First-principles data

When Cu$_{5}$Ta [#123] is calculated with DFT-PBEsol (remark: doubtful: two programs disagree under PBEsol), the refractive index at 193 nm is 1.373.